stannite copper cadmium germanium selenide was studied in PBEsol+U, where its mean atomic volume equals 22.7 Å³/atom.
monoclinic MgCo<sub>3</sub>O<sub>4</sub> in P2/m (-3.6% uniaxial deformation along [010], cell otherwise fixed) was studied in GGA-PBEsol, where its mean NN distance equals 2.037 Å, its shortest Mg–neighbor distance in the first coordination shell equals 2.049 Å and its distance from Mg to its farthest first-shell neighbor equals 2.070 Å.
L12 PtFe<sub>3</sub> in Pm-3m was studied in GGA-PBEsol (remark: doubtful), where its Fermi velocity averaged over the Fermi surface equals 3.109 10⁵ m/s.
Within GGA-PBEsol, trigonal SnSi<sub>3</sub>Ge<sub>4</sub> in P3m1 is found to have an a of 4.011 Å, a unit-cell edge length c of 13.20 Å, a volumetric mass density of 4.456 g/cm³, a mean NN distance of 2.428 Å, a shortest Sn–neighbor distance in the first coordination shell of 2.519 Å and a distance from Sn to its farthest first-shell neighbor of 2.583 Å.
Within PBE0, monoclinic HfTiI<sub>8</sub> in P2 (+1% strain applied along the [010] axis) is found to have a calculated E<sub>g</sub> (direct) of 2.700 eV.
Within r2SCAN meta-GGA, trigonal YAl<sub>2</sub>Si<sub>2</sub> in P-3m1 (remark: without LO-TO splitting) is found to have a highest phonon wavenumber at q = 0 (without LO–TO splitting) of 382 cm^-1.
Within GGA-PBE, rhombohedral La<sub>2</sub>PbHfO<sub>6</sub> in R-3 (2 GPa) is found to have an a of 6.176 Å, a unit-cell edge length c of 14.71 Å, a volumetric mass density of 7.787 g/cm³, a mean NN distance of 2.187 Å, a shortest Pb–neighbor distance in the first coordination shell of 2.538 Å and a distance from Pb to its farthest first-shell neighbor of 2.538 Å.
monoclinic HfMo<sub>3</sub>N<sub>4</sub> in P2/m ((001) plane strained biaxially by -2%) was studied in GGA-PBE, where its DOS within ~0.2 eV of E<sub>F</sub> equals 0.431 states/eV per atom, its E<sub>strained</sub> − E<sub>unstrained</sub> equals 17.55 meV atom⁻¹ and its mean in-plane normal stress in the tension-positive convention equals -13.70 GPa.